GaSbP2(100) surface (space group Ima2), 9.6 Å slab by DFT-PBEsol => nearest-neighbor distance averaged over all atoms 2.395 Å, film thickness (nucleus to nucleus) 8.145 Å, minimum interatomic distance 2.315 Å
ZrTi2O(100) surface (space group Cmmm), 11.7 Å slab by DFT-PBE => nearest-neighbor distance averaged over all atoms 2.143 Å, film thickness (nucleus to nucleus) 9.607 Å, minimum interatomic distance 2.072 Å
C14 HfAl2(10-10) surface (space group P6_3/mmc), 9.0 Å slab by DFT-r2SCAN => nearest-neighbor distance averaged over all atoms 2.713 Å, film thickness (nucleus to nucleus) 7.985 Å, minimum interatomic distance 2.460 Å
ordered Ga0.5Al0.5P(100) surface (space group P-4m2), 17.5 Å slab by DFT-PBE => nearest-neighbor distance averaged over all atoms 2.367 Å, film thickness (nucleus to nucleus) 16.00 Å, minimum interatomic distance 2.333 Å
ZrNi4As2(001) surface (space group P4_2/mnm), 3.7 Å slab by DFT-PBEsol => nearest-neighbor distance averaged over all atoms 2.373 Å, film thickness (nucleus to nucleus) 2.539 Å, minimum interatomic distance 2.333 Å
Pb2CGe (space group P63mc), (10-10) surface, 7.1 Å film by DFT-PBE => nearest-neighbor distance averaged over all atoms 2.439 Å, film thickness (nucleus to nucleus) 6.090 Å, minimum interatomic distance 2.193 Å
Co2B (dicobalt boride) (space group I4/mcm), (101)-oriented surface, 7.9 Å slab by DFT-PBEsol => nearest-neighbor distance averaged over all atoms 2.054 Å, film thickness (nucleus to nucleus) 6.744 Å, minimum interatomic distance 2.015 Å
SiO2 (silicon(IV) oxide) (space group Cc), (010)-oriented surface, 8.8 Å slab by DFT-PBE => nearest-neighbor distance averaged over all atoms 1.579 Å, film thickness (nucleus to nucleus) 7.619 Å, minimum interatomic distance 1.536 Å